Simulation summary

| Crystal | Space group | System | Theory | E_f [eV per atom] |
|---|---|---|---|---|
| NiRaSi | C2/m, #12 | - | DFT (r2SCAN) | -0.4 |
| AuCaLi | F-43m, #216 | - | DFT (r2SCAN) | -0.5 |
| TaVO10P2 | P4/n, #85 | non-spin-polarized | DFT (r2SCAN) | -2.6 |
| GaLiI2 | I4_1/amd, #141 | - | r²SCAN+rVV10 | -0.8 |